Task: estimate the CCSD(T)-corrected RPA+rSE//r2SCAN+rVV10 result for HF adsorbed on amorphous Si3N4 with 4.3 F and 4.3 NH per nm² (coverage 0.86 per nm², intact) (remark: not checked against measurements; one small patch, and a learned potential made the glass; the surface is metastable, as it has a lower form).
Answer: binding energy to the surface (negative if bound) -0.50 eV

Task: estimate the r2SCAN+rVV10 result for atomic O adsorbed on TiN(111), with a full layer of O in the places of the next N (coverage 1.08 per nm²) (remark: an idealized termination; a bond of the surface opens).
Answer: q_ads (Bader, net) -0.84 e, adsorption-induced work function change 0.57 eV and magnitude of the net Hirshfeld spin moment on the adsorbate 0.00 Bohr magnetons

Q: What does ωB97M-V//ωB97X-D3(BJ) give for the gas-phase dissociation Si(NH2)(NMe2) → Si(NMe2) + NH2 (remark: not checked against measurements)?
A: The ΔE_diss(0 K) is 4.28 eV.

Q: What does r2SCAN + SOC + Boltzmann transport with a constant mean free path give for hexagonal niobium monosulfide (NbS) in P-6m2 (r2SCAN structure) (remark: the same calculation in r2SCAN missed its lab check)?
A: The ordinary R_H (B ∥ a, B → 0, 295 K) is -0.796 ×10⁻¹⁰ m³/C, the normal Hall coefficient at 295 K in a weak magnetic field parallel to c (negative for n-type conduction) is -1.25 ×10⁻¹⁰ m³/C and the ordinary Hall effect (OHE) coefficient averaged over orientations at 295 K (weak field, negative for electrons) is -0.949 ×10⁻¹⁰ m³/C.